With r²SCAN, we obtain for In6Pt6Ni4Zr10Sb3Te (P1) an energy above competing phases of 24 meV/atom and a states at Fermi level of 0.40 per eV per atom.